DFT results

* KScHf2O6 (I-42m, No. 121): PBE0 calculated Eg 5.67 eV
* KCaWNbO6 (F-43m, No. 216), at 10 gigapascals: r2SCAN meta-GGA calculated Eg 0.00 eV
* PtCuAl (P3m1, No. 156), in the unit cell of CoCuAl: DFT (PBE) calculated Eg 0.00 eV
* ordered Sc0.6Ga0.4N (R-3m, No. 166): DFT (PBE) calculated Eg 0.95 eV
* tetragonal SnO, biaxially strained by +1.6% in the (100) plane: r2SCAN+D3(BJ) calculated Eg 0.16 eV [lab value: unstrained SnO (P4/nmm): band gap = 0.7 eV]
* ordered Hf0.5Zr0.5SSe (P-3m1, No. 164), biaxially strained by -2% in the (0001) plane: PBE+D3(BJ) calculated Eg 0.00 eV
* W3S5Se, free-standing 2D crystal, uniaxially strained by +2.25% along a shortest lattice vector, transverse dimensions unchanged: GLLB-SC calculated Eg 2.04 eV
* Cu2GaAlSe4 (I-4), -1.5% uniaxial strain along [100]: DFT (PBEsol) calculated Eg 0.54 eV [lab value: unstrained CuAl0.5Ga0.5Se2 (alloy): band gap = 2.21 eV (single crystal, 10 K, from A exciton series, wavelength-modulated reflectivity)]
* K3NaTe2O6 (P-3), -3.6% biaxial strain in the (0001) plane, other dimensions held: HSE06 hybrid DFT calculated Eg 4.73 eV
* In3GaN3As (P3m1, No. 156), applied [0001]–[11-20] shear of +4.5%: DFT (PBE) calculated Eg 0.00 eV
* ordered GeS0.25Se1.75 (C2, No. 5), biaxially strained by +0.5% in the (010) plane: PBE+D3(BJ) calculated Eg 1.77 eV
* Sb2Te3, free-standing 2D crystal, +1% equibiaxial in-plane strain: r2SCAN meta-GGA calculated Eg 0.79 eV
* HgTiNSb (P3m1), at 4 GPa: r2SCAN meta-GGA calculated Eg 0.00 eV
* WTi (Imma), on the lattice of WMo: r2SCAN meta-GGA calculated Eg 0.00 eV
* Mn3SnO (R-3m, No. 166): DFT-LDA calculated Eg 0.00 eV
* ordered InP0.25As0.5Sb0.25 (Pmm2, No. 25): PBE+D3(BJ) calculated Eg 0.00 eV